{"formula": "trigonal Zn2SeCl2", "sg": "P-3m1", "xc": "RPA@r2SCAN", "formation enthalpy [eV/atom]": -1.0}